1. amorphous Ti0.50(Si,Ge)0.50 contact to Si0.5Ge0.5 with Al substituted for Si at film site 11 (coordinated to 7 Ti and 3 Si, wide sample 3): r2SCAN added volume ΔV from the dopant 3.86 Å³, energy remaining after the dopant is removed 0.00096 eV, size of the volume change retained after the dopant is taken out 0.17 Å³
2. substitutional Ga on Si site 10 (7 Ni and 2 Si neighbors) in the film of the amorphous Ni0.50Si0.50/Si contact (sample 3): r2SCAN added volume ΔV from the dopant 0.978 Å³, energy remaining after the dopant is removed 0.0010 eV, size of the volume change retained after the dopant is taken out 0.39 Å³
3. Ga for Si in plane 3 (site 1, with 4 Si as neighbours) at a contact of amorphous Ti0.50Si0.50 on Si, sample 7: r2SCAN added volume ΔV from the dopant 1.32 Å³, energy remaining after the dopant is removed 0.00036 eV, size of the volume change retained after the dopant is taken out 0.011 Å³
4. Sb_Si at the a-Ti0.50Si0.50/Si contact (sample 15, plane 2, site 4, neighbours: 1 Ti, 4 Si): r2SCAN added volume ΔV from the dopant 9.77 Å³, energy remaining after the dopant is removed 0.0014 eV, size of the volume change retained after the dopant is taken out 0.084 Å³